Crystal, Symmetry, Case, Method, Remark, Result, experimental value
B7P4AsSb2, Cm, "neutral Sb vacancy (site 1 of 2), 28-atom cell, from the pure elements", r2SCAN+D3(BJ), doubtful: it includes the strain energy of another functional's geometry, ΔEf 4.12 eV, -
La3Rh7Au2, "C2/m, No. 12", "neutral Rh vacancy defect (7-fold site), 36-atom supercell", r²SCAN, -, density of electronic states g(E) within roughly 0.4 eV on either side of the Fermi level 0.687 states/eV per atom, -
Bi3PS3, P21/m, "neutral P vacancy, 28-atom cell", HSE06, -, calculated largest energy gap near the Fermi level 0.208 eV; calculated gap between the highest occupied and lowest unoccupied levels 0.000 eV, -
HfPtSe2Te2, "Cm, No. 8", "freestanding sheet, 1-layer", LDA, doubtful: it includes the strain energy of another functional's geometry, formation energy per atom -0.63 eV per atom, -
LiLuSTe(11-20) slab, "P3m1, No. 156", 10.2 Å thick film, PBEsol, -, calculated band-gap energy 1.79 eV, -
ordered In0.625Ga0.125Al0.25As, "Amm2, No. 38", -, r2SCAN+rVV10, -, calculated band-gap energy 0.71 eV, -
tetragonal strontium hafnate, "I4/mcm, No. 140", "Cd replacing Hf, 1 out of 6", r²SCAN, -, cell parameter a 5.750 Å; c lattice constant 8.319 Å; average distance from the dopant site to its 6 nearest neighbors 2.185 Å; relative change in volume per atom 1.238 %, -
Ba3Bi2, P-3m1, -, r²SCAN, -, formation energy per atom -1.14 eV per atom, -
ordered Mg0.2Zn0.8Zr, "P4/mmm, No. 123", -, r2SCAN+SOC, doubtful: it includes the strain energy of another functional's geometry, formation energy per atom -0.24 eV per atom, -
CaHgI2, R-3m, "(11-20) surface, 6.6 Å film", HSEsol, -, E_vac − E_VBM 6.28 eV, -
L12 PtCu3, -, "Be replacing Cu, 1 out of 24", HSE06, -, density of electronic states g(E) within roughly 0.4 eV on either side of the Fermi level 0.219 states/eV per atom, -
ordered Sn0.5Ge0.5Se, "P2_1/c, No. 14", "freestanding sheet, 1-layer", HSE06, -, calculated band-gap energy 1.77 eV, -
WB, C2/c, "F substituting for B, 1 in 14", PBEsol, -, substitution energy 1.93 eV, -
NiCuAl(001) slab, "Cmcm, No. 63", 9.5 Å thick film, LDA, -, vacuum work function 4.97 eV, -
LaRuZn, P-62m, "(10-10) surface, 18.0 Å film", r²SCAN, -, vacuum work function 2.82 eV, -
ScAu4(001) slab, "I4/m, No. 87", 4.0 Å thick film, HSE06, -, vacuum work function 4.41 eV, -
AlB2-type yttrium disilicide, -, "Ir replacing Si, 3.12% Ir doping", r²SCAN, -, density of electronic states g(E) within roughly 0.4 eV on either side of the Fermi level 0.452 states/eV per atom, -
CsPdO6I, P312, -, MACE-MPA-0 (machine-learned potential), -, frequency of the lowest Γ-point optical mode (negative values denote imaginary frequencies) 14.14 1/cm, -
Ru2Co(0001) slab, "P-3m1, No. 164", 18.9 Å thick film, PBEsol+SOC, -, vacuum work function 5.33 eV, -
LaScGa2, "Fm-3m, No. 225", -, PBEsol, without LO-TO splitting, top zone-centre optical mode 170 1/cm, -
stannite CZGSe, "I-42m, No. 121", "Ru replacing Cu, 1 out of 8", HSE06, -, calculated largest energy gap near the Fermi level 0.382 eV; calculated gap between the highest occupied and lowest unoccupied levels 0.382 eV; M_tot per cell 3 Bohr magnetons; highest spin moment of any atom 2.054 Bohr magnetons, "undoped Cu2ZnGeSe4 (phase not stated): band gap = 1.57 eV (300 K, direct, average or recommended value)"
SrPd2Ga5, Immm, "Ba substituting for Sr, 1 in 4", r²SCAN, -, substitution energy 0.00 eV, -
MgLaIr2Ge2(10-10) slab, "P-3m1, No. 164", 7.5 Å thick film, HSE06, -, calculated band-gap energy 0.00 eV, -
NbRhCu4, "F-43m, No. 216", "neutral Nb-on-Rh antisite defect, 24-atom simulation cell, with respect to the elemental phases", SG4, doubtful: it includes the strain energy of another functional's geometry, ΔEf 1.33 eV, -
ordered PtS0.8Se1.2, "P-3m1, No. 164", "neutral S self-interstitial, 45-atom supercell", HSE03, -, calculated largest energy gap near the Fermi level 0.292 eV; calculated gap between the highest occupied and lowest unoccupied levels 0.292 eV, -
LaScGeO5, C2/c, -, evGW0@PBEsol, -, calculated largest energy gap near the Fermi level 6.464 eV; calculated gap between the highest occupied and lowest unoccupied levels 6.464 eV, -
SrIn2Bi(100) slab, "Pmmn, No. 59", 9.7 Å thick film, vdW-DF2, -, vacuum work function 3.85 eV, -
Li6S2Se, "I4/mmm, No. 139", -, PBEsol, -, frequency of the lowest Γ-point optical mode (negative values denote imaginary frequencies) 117.5 1/cm; mean high-frequency relative permittivity 4.118; directionally averaged long-wavelength refractive index 2.029; optical anisotropy Δn (ne − no) 0.000, -
HfTi3Cr3N7, "R3m, No. 160", -, PET-OMat-S (machine-learned potential), -, stiffness matrix element C44 159.8 GPa; ν (Hill average) 0.230, -
AgBi2F8(110) slab, "C2/m, No. 12", 10.5 Å thick film, GAM, -, density of electronic states g(E) within roughly 0.2 eV on either side of the Fermi level 0.309 states/eV per atom, -
V4C3, R-3m, "(11-20) surface, 4.3 Å film", PBEsol, -, γ_surf 3.56 J/m2, -
La3InSn3, "P-1, No. 2", "neutral La vacancy defect (8-fold site), 28-atom simulation cell, with respect to the elemental phases", PET-OMat-S (machine-learned potential), -, ΔEf 2.55 eV, -